Calculated properties

| Formula | Space group | System | Theory | Quadrupole coupling eQVzz/h of ⁷³Ge [MHz] | Net spin on the atom (in its Voronoi cell) [electrons] |
|---|---|---|---|---|---|
| rutile GeO2 | P42/mnm | Ga on Ge's site next to Si on Ge's site, charge 0, spin 1/2, about Cs symmetry, nucleus: Ge with 6 O at 1.83 to 2.05 Å, 2.05 Å from the atom with the most spin | PBEsol on HSE06 geometries | -16.1 | -0.004 |